DFT results

Compound  Symmetry  Method  Refractive index in the long-wavelength limit  High-frequency dielectric constant  Real part of the complex refractive index at 589 nm  Δn(λ → ∞)  Birefringence Δn at 589 nm  Threshold energy for direct absorption of 1 per micrometer [eV]
TlAgCrCl₆  C2  r2SCAN+U+rVV10 shifted to the HSE06 gap  2.40  5.75  2.34  0.545  0.772  1.05
BiCdSe₂I  C2/m  r2SCAN+rVV10 shifted to the HSE06 gap  3.10  9.59  3.66  0.305  0.525  2.27